First-principles data

B3LYP-D4/C-PCM with no outer waters predicts that [WO₂(C₄H₃O₅)(OH)]²⁻ in aqueous solution (distorted octahedral, singlet, ligand bound by 1 alcohol O and 2 carboxyl O; ligand, in any protonation state: L-malate) has a O-H bond length of the most positive H of 0.970 Å, a zero-point energy of 250.4 kJ/mol and a coordination number of W of 6. B3LYP-D4/C-PCM with no outer waters gives [Pt(C₂H₆NO)(OH)₃(H₂O)] in water (octahedral, singlet, ligand bound by 1 alcohol O and 1 amine N; ligand, in any protonation state: ethanolamine) a O-H bond length of the most positive H of 0.976 Å, a zero-point energy of 410.1 kJ/mol and a coordination number of Pt of 6. B3LYP-D4/C-PCM with no outer waters gives [Au(NO₃)(OH)]⁻ in aqueous solution (linear, singlet, ligand bound by 1 O; ligand, in any protonation state: nitrate) a O-H bond length of the most positive H of 0.970 Å, a zero-point energy of 73.2 kJ/mol and a coordination number of Au of 2. B3LYP-D4/C-PCM with no outer waters gives aqueous [La(C2H4NO2)2(H2O)5]⁺ (capped square antiprismatic, singlet, ligand bound by 2 amine N and 2 carboxyl O; ligand, in any protonation state: glycinate) a O-H bond length of the most positive H of 0.970 Å, a zero-point energy of 669.3 kJ/mol and a coordination number of La of 9. B3LYP-D4/C-PCM with no outer waters gives aqueous [Cu(C6H5N3)2(H2O)4]²⁺ (octahedral, doublet, ligand bound by 2 ring N, protonated at ring N ×2; ligand, in any protonation state: benzotriazole) a O-H bond length of the most positive H of 0.972 Å, a zero-point energy of 829.0 kJ/mol and a coordination number of Cu of 6. B3LYP-D4/C-PCM with no outer waters gives [GeCl₂(H₂O)] in water (trigonal pyramidal, singlet) a O-H bond length of the most positive H of 0.975 Å, a zero-point energy of 69.9 kJ/mol and a coordination number of Ge of 3. B3LYP-D4/C-PCM with no outer waters gives [Ca(C₂H₄O₇P₂)(H₂O)₅]²⁻ in aqueous solution (pentagonal bipyramidal, singlet, ligand bound by 2 phosphoryl O, protonated at alcohol O; ligand, in any protonation state: 1-hydroxyethane-1,1-diphosphonate) a O-H bond length of the most positive H of 0.969 Å, a zero-point energy of 538.4 kJ/mol and a coordination number of Ca of 7. B3LYP-D4/C-PCM with no outer waters gives [TiCl₅(H₂O)]²⁻ in aqueous solution (octahedral, doublet) a O-H bond length of the most positive H of 0.972 Å, a zero-point energy of 77.5 kJ/mol and a coordination number of Ti of 6. B3LYP-D4/C-PCM with no outer waters gives [La(SO₄)(OH)(H₂O)₆] in water (distorted dodecahedral, singlet, ligand bound by 1 sulfuryl O; ligand, in any protonation state: sulfate) a O-H bond length of the most positive H of 0.971 Å, a zero-point energy of 451.7 kJ/mol and a coordination number of La of 8. B3LYP-D4/C-PCM with no outer waters gives aqueous [Cu(C10H8N2)(H2O)4]²⁺ (octahedral, doublet, ligand bound by 2 ring N; ligand, in any protonation state: 2,2′-bipyridine) a O-H bond length of the most positive H of 0.972 Å, a zero-point energy of 676.1 kJ/mol and a coordination number of Cu of 6. B3LYP-D4/C-PCM with no outer waters gives [Cu(C₃H₅O₃)(H₂O)₂] in water (distorted T-shaped, singlet, ligand bound by 1 carboxyl O, protonated at alcohol O; ligand, in any protonation state: L-lactate) a O-H bond length of the most positive H of 0.972 Å, a zero-point energy of 346.1 kJ/mol and a coordination number of Cu of 3. B3LYP-D4/C-PCM with no outer waters predicts that [Mn(SO₄)₂(H₂O)₄]²⁻ in aqueous solution (octahedral, sextet, ligand bound by 2 sulfuryl O; ligand, in any protonation state: sulfate) has a O-H bond length of the most positive H of 0.969 Å, a zero-point energy of 348.8 kJ/mol and a coordination number of Mn of 6. B3LYP-D4/C-PCM with no outer waters gives [FeI₂(H₂O)₄]⁺ in aqueous solution (octahedral, sextet) a O-H bond length of the most positive H of 0.972 Å, a zero-point energy of 262.8 kJ/mol and a coordination number of Fe of 6. B3LYP-D4/C-PCM with no outer waters gives [Zn(NH₂OH)₃(H₂O)₃]²⁺(aq) (octahedral, singlet, ligand bound by 1 O on N and 2 amine N, protonated at O on N ×2 and amine N; ligand, in any protonation state: hydroxylamine) a O-H bond length of the most positive H of 0.971 Å, a zero-point energy of 533.7 kJ/mol and a coordination number of Zn of 6.